Computed values

When the (110) surface of Sr2AuBi in Fm-3m (13.9 Å film) is calculated with HSE12s, the electron affinity χ is 2.9 eV.
We ran mBEEF on a two-dimensional crystal of Hf4ZrS5Se5 in Cm, monoclinic (1 layer) (remark: doubtful) and found that its ionization potential is 6.3 eV.